Computed values

monoclinic Ga₂O₃, Cl–Li defect pair (ClO–LiGa), charge +1, spin 1, on the Ga site with 4 O at a mean 1.84 Å and the O site with 3 Ga at a mean 1.91 Å, about Cs symmetry, nucleus: Ga with 4 O at 1.81 to 1.86 Å, 3.26 Å from the atom with the most spin / HSE06 (remark: the isotropic part lacks core polarization) / Fermi contact term for ⁶⁹Ga -22.4 MHz / anisotropic part (A∥ − a_iso)/2 of the ⁶⁹Ga hyperfine interaction 0.42 MHz